Computed values

At the optB88-vdW//rev-vdW-DF2 level, the elementary step *PO → *O + *P on the Al-terminated (100) surface of RuAl (remark: not checked against measurements) shows a reaction energy (each species adsorbed separately) of -0.88 eV.
According to transition-state theory on rev-vdW-DF2//r2SCAN+rVV10, the reaction O-[C4H12NSi]* + MoCl5 → O-MoCl4* + [C4H12NSi]Cl* at a full inhibitor layer of bis(dimethylamino)dimethylsilane (bound by SiMe2(NMe2)2 + H* → SiC4H12N* + C2H7N; 2.0 per nm²) on a-TiO2 with a surface OH coverage of 4.1 per nm² (10 Pa gas pressure, 1.46 nm² cell) (remark: not checked against measurements; one patch of a glass that a learned potential made; the adsorbed precursor is ionized, so this holds only at about one per cell; the product can fall back, so it assumes a further step that takes 1 s; with estimated vibrations) has a log10 of the net rate per site in s⁻¹, ignoring competing reactions (250 °C) of -8.7, a log10 of the net rate per site in s⁻¹, ignoring competing reactions (400 °C) of -9.9 and a log10 of the net rate per site in s⁻¹, ignoring competing reactions (550 °C) of -10.6.
According to LDA, monoclinic (P21/c) HfO2 (clamped to the polar phase's (001) plane at -2% biaxial strain, in its own lowest orientation) (remark: not checked against measurements) has an energy relative to the polar Pca21 film of -40.5 meV per formula unit.
According to RPBE ΔSCF on r2SCAN+rVV10 geometries, a C atom (bonded to 3 C) of intact adsorbed Pt(MeCp)Me3 on TiN(100) (clean surface) (coverage 0.86 × 10¹⁴ cm⁻²) (remark: its lab check passed, but had no case like this; partly dissociated, with a bond stretched by over 18%) has a core-level C 1s binding energy (from the Fermi level, calibrated to one measured line) of 284.72 eV.
According to LDA, wurtzite AlN doped with O (6.25% of anion sites), charge-compensated by cation vacancies (2.08% of cation sites) ((0001) film, ε_biaxial = -3%, Al47N45O3 per cell) (remark: not checked against measurements) has a static permittivity perpendicular to c (at fixed strain) of 7.52 and a static permittivity along c (at fixed strain) of 8.97.
According to r2SCAN-D4//rev-vdW-DF2, solid Ga(C9H19N)(C3HF6O)3 (C9H19N has SMILES CC1(C)CCCC(C)(C)N1, C3HF6O has SMILES [O-]C(C(F)(F)F)C(F)(F)F) (molecular solid, space group: P21/c, formula units per primitive cell: 4, packing: hypothetical, from the In analog) (remark: the same calculation in rev-vdW-DF2 missed its lab check on differences between like compounds) has a static sublimation energy (no vibrations) of 127.0 kJ/mol, a sublimation enthalpy at 298 K (estimated as the static energy minus 2RT) of 122.0 kJ/mol and a D4 dispersion part of the static sublimation energy of 74.7 kJ/mol.
According to ωB97M-V/SMD//B3LYP-D4 with no outer waters, the ligand-exchange equilibrium [SbF2(OH)4]⁻ + HF ⇌ [SbF3(OH)3]⁻ + H2O in water (remark: not checked against measurements, and ωB97M-V/SMD's mean absolute error on binding constants is 8.1 log units) has a log10 of the equilibrium constant at 25 °C of 6.5 and a standard Gibbs energy of reaction at 25 °C of -37.1 kJ/mol.
According to r2SCAN+rVV10//rev-vdW-DF2, the reaction PH2* → PH* + H* on Ru(0001) (remark: not checked against measurements) has a reaction energy (each species adsorbed separately) of -0.76 eV.
At the B3LYP-D4/C-PCM with no outer waters level, the aqueous species H2SO3 (singlet, protonated at O ×2; ligand, in any protonation state: sulfite) shows a O-H bond length of the most positive H of 0.982 Å and a zero-point energy of 83.1 kJ/mol.
According to HSE06 on r2SCAN+rVV10 geometries, Sc-doped wurtzite AlN with Sc on 25% of cation sites ((0001)-oriented film at +3% biaxial strain, single Al36Sc12N48 special quasirandom structure) (remark: this method missed its lab check) has a computed band gap (counting any defect levels) of 4.1 eV.
According to optB88-vdW//rev-vdW-DF2, H atom transfer from adsorbed CH3NH to the Al-terminated Al3Ti(110) surface, leaving CH2NH* (remark: the same calculation in rev-vdW-DF2 missed its lab check) has an activation barrier from the adsorbed reactant of 1.50 eV.
According to LAK on r2SCAN geometries, a Ga atom (neighbours O at 1.81, 1.84 and 1.92 Å; H at 1.64 Å; nearest metal Zn at 3.05 Å; 1.64 Å from the defect) at an O vacancy holding two H (charge 0; as two H on metals; the missing O was bonded to 1 In, 1 Ga and 2 Zn; nearest metals Ga at 1.9 Å, Zn at 2.2 Å, In at 2.4 Å, Zn at 2.5 Å and Ga at 3.5 Å) in InGaZnO4 (amorphous, quench rate = 3 K/ps) (remark: such values missed their lab check; a learned potential made the glass) has a quadrupole coupling C_Q of ⁷¹Ga of -15.0 MHz and a field-gradient asymmetry η of 0.30.
According to ωB97X-D3(BJ), gaseous TaF4(OiPr)⁻ (doublet, anion of: tetrafluoro(isopropoxo)tantalum) has a shortest Ta-F distance (center to ligand) of 1.940 Å, a longest Ta-F distance (center to ligand) of 1.964 Å, a Ta-O distance of 1.951 Å, a smallest F-Ta-F angle of 85 degrees, a largest F-Ta-F angle of 157 degrees and a smallest F-Ta-O angle of 87 degrees.
At the r2SCAN-D4//ωB97X-D3(BJ) level, the gas-phase protolysis MoO2Cl2 + HI → MoO2ClI + HCl (remark: the same calculation in ωB97M-V missed its lab check on activation energies) shows an activation enthalpy at 298 K (from separated reactants, singlet path) of 45.5 kJ/mol.
According to LDA on r2SCAN+rVV10 geometries, a freestanding Hf0.5Zr0.5O2 membrane with (010) faces and 6 cation layers, derived from the monoclinic P21/c polymorph (alternating planes of hafnium and zirconium, uptake of 2 HF per 27 Å² cell on each face) (remark: not checked against measurements; sensitive to the arrangement of H) has a magnitude of the difference between its faces' vacuum levels of 0.02 eV.
According to PBEsol, the step along [3-31] on the (110) surface of MoSi2 (C11b structure, unreconstructed, one layer high, from the vicinal (4 3 -3) surface with terraces 7.9 Å wide, mean over the Si atoms with 9 neighbours within 3.13 Å) has an outward displacement from the bulk site (normal to the vicinal surface) of 0.15 Å and a mean change in its bond lengths from the bulk of 0.9 %.
According to detailed balance with unit sticking on optB88-vdW//rev-vdW-DF2, SiH3CH3/Mo(110) (remark: the same calculation in rev-vdW-DF2 missed its lab check on binding energies; some starts fell apart, so it may be short-lived) has a log10 of the desorption rate constant in s⁻¹ (200 °C) of -3.4, a log10 of the desorption rate constant in s⁻¹ (300 °C) of 0.1 and a log10 of the desorption rate constant in s⁻¹ (400 °C) of 2.5.
At the PW6B95-D3(BJ)//ωB97X-D3(BJ) level, the gas-phase abstraction Ru(cymene)(chd) + H → Ru(cyclo[C(CH(CH3)2)CHCHC(CH2)CHCH])(chd) + H2 (chd: 1,3-cyclohexadiene, cymene: p-cymene) (remark: the same calculation in ωB97M-V missed its lab check on transition metals' reaction enthalpies) shows a reaction enthalpy at 298 K of -58.2 kJ/mol.
According to B3LYP-D4/C-PCM, the third transition state in the aqueous cleavage of the Ge-O bond of GeF3-OSiH3 (a cluster model of SiGe's oxide) by H3PO4 (3 further explicit waters, etchant at 1 mol/L, associative path; at this point: H transfer) has a Ge-O distance (bond to the leaving group) of 1.918 Å and a magnitude of the imaginary frequency of 608 cm-1.
According to HSE06, interstitial O in amorphous In-Ga-Zn-O with an In:Ga:Zn atomic ratio of 3:1:1 (site geometry at q = 0: peroxide, O(1)–Ga 2.08 Å, O(1)–In 2.11 Å, O(2)–In 2.18, 2.24, 2.43 Å) (remark: a learned potential made the glass; not checked against measurements, and a related check on crystals missed; a single hole may be bound too weakly; one site in one model; a lower form of another sort isn't counted) has an effective correlation energy U of -0.50 eV.
According to PBE0-D3(BJ), the gas-phase reaction SEt → S + Et has a S-C distance to the leaving ligand in the reactant of 1.788 Å, a total Wiberg-Mayer bond order to the leaving ligand of 1.07, a relaxed force constant of the bond that breaks of 298 N/m, a Bader charge on the leaving ligand in the reactant of 0.05 e and an electronic dissociation energy to unrelaxed fragments of 347 kJ/mol.
According to DD-PBE0 on HSE06 geometries, As_N in 2H-AlN (charge +3, spin 1/2, about C1 symmetry, nucleus: Al with 4 N at 1.86 to 1.91 Å, 4.97 Å from the atom with the most spin) has a net spin on the atom (in its Voronoi cell) of 0.008 electrons.
At the r2SCAN level, a Zn atom (bonded to 4 O at 1.89 to 2.05 Å) (the lower in coupling of 2 such) in amorphous phase of In-Ga-Zn-O with 3:2:1 cation stoichiometry (defect-free quenched configuration #2) (remark: such values missed their lab check; a learned potential made the glass) shows a quadrupole coupling C_Q of ⁶⁷Zn of -26.9 MHz and a field-gradient asymmetry η of 0.83.
At the PBEsol on HSE06 geometries level, interstitial Fe in 4H-SiC [P63mc] (4H polytype, charge -1, spin 1/2, about C1 symmetry, nucleus: Si with 4 C at 1.87 to 1.95 Å and 1 Fe at 2.25 Å, 2.25 Å from the atom with the most spin) shows a net spin on the atom (in its Voronoi cell) of 0.004 electrons.